DFT results

Formula & Symmetry & Theory & Result \\
\hline
Au1 Ba1 Se2 & P4mm, no. 99 & r2SCAN+rVV10 & average Bader volume per Ba atom 26.6 Å3; average Bader volume per Au atom 27.3 Å3; average Bader volume per Se atom 29.8 Å3 \\
Ru3 Sc2 Sn5 & I-43m, no. 217 & DFT-r2SCAN & average Bader volume per Sc atom 12.2 Å3; average Bader volume per Ru atom 21.1 Å3; average Bader volume per Sn atom 23.0 Å3 \\
Ga2 Sc3 & I4/mcm, no. 140 & DFT-r2SCAN & average Bader volume per Sc atom 13.0 Å3; average Bader volume per Ga atom 31.3 Å3 \\
Ba3 Bi1 O9 Zr2 & P-3m1, no. 164 & DFT-r2SCAN & average Bader volume per Ba atom 23.3 Å3; average Bader volume per Bi atom 14.2 Å3; average Bader volume per Zr atom 9.9 Å3; average Bader volume per O atom 14.3 Å3 \\
C$_{18}$H$_{10}$Cr$_2$O$_6$ & P2$_1$/c, no. 14 & r2SCAN+rVV10 & average Bader volume per Cr atom 9.0 Å3; average Bader volume per H atom 5.6 Å3; average Bader volume per C atom 10.4 Å3; average Bader volume per O atom 19.5 Å3 \\
Mo2 P7 Sr5 & P-1, no. 2 & r2SCAN+rVV10 & average Bader volume per Sr atom 20.1 Å3; average Bader volume per Mo atom 16.9 Å3; average Bader volume per P atom 34.0 Å3 \\
Ge3 Pd2 Y3 & Cmcm, no. 63 & DFT-r2SCAN & average Bader volume per Y atom 15.9 Å3; average Bader volume per Pd atom 22.7 Å3; average Bader volume per Ge atom 23.4 Å3 \\
Hg2 I1 Sb3 & C2/c, no. 15 & r2SCAN+rVV10 & average Bader volume per Hg atom 28.6 Å3; average Bader volume per Sb atom 31.5 Å3; average Bader volume per I atom 43.5 Å3 \\
GdPaO4 & R-3m & DFT-r2SCAN & average Bader volume per Gd atom 14.0 Å3; average Bader volume per Pa atom 14.8 Å3; average Bader volume per O atom 12.7 Å3 \\
Cr1 In3 Ti4 & P4/mmm, no. 123 & DFT-r2SCAN & average Bader volume per Ti atom 13.0 Å3; average Bader volume per Cr atom 17.1 Å3; average Bader volume per In atom 24.4 Å3 \\
Cs2CeU2Se6 & C2/m & r2SCAN+rVV10 & average Bader volume per Cs atom 39.3 Å3; average Bader volume per Ce atom 21.6 Å3; average Bader volume per U atom 21.9 Å3; average Bader volume per Se atom 39.1 Å3 \\
F1 La8 P3 Se4 & R-3m, no. 166 & r2SCAN+rVV10 & average Bader volume per La atom 23.5 Å3; average Bader volume per P atom 31.3 Å3; average Bader volume per Se atom 32.8 Å3; average Bader volume per F atom 16.7 Å3 \\
Ta5 Zr1 & Cmmm, no. 65 & DFT-r2SCAN & average Bader volume per Zr atom 15.3 Å3; average Bader volume per Ta atom 19.5 Å3 \\
K3LuAs2 & Ibam & r2SCAN+rVV10 & average Bader volume per K atom 26.0 Å3; average Bader volume per Lu atom 17.8 Å3; average Bader volume per As atom 55.6 Å3 \\
Fe3 Na3 O16 P4 & C2/c, no. 15 & r2SCAN+U & average Bader volume per Na atom 9.4 Å3; average Bader volume per Fe atom 7.6 Å3; average Bader volume per P atom 2.8 Å3; average Bader volume per O atom 15.7 Å3 \\
As1 Be1 P1 Si1 & I2$_1$2$_1$2$_1$, no. 24 & DFT-r2SCAN & average Bader volume per Be atom 2.5 Å3; average Bader volume per Si atom 10.5 Å3; average Bader volume per As atom 29.3 Å3; average Bader volume per P atom 28.9 Å3 \\